r2SCAN+D3(BJ)-ATM gives ScAgSe2 (R3m) (-1.5% uniaxial strain along [0001]) a calculated lowest direct bandgap of 1.942 eV.
optB86b-vdW predicts that Mg3ZnZr4Bi4 (I4mm) (remark: doubtful: it includes the strain energy of another functional's geometry) has a formation energy from the elements of -0.36 eV/atom.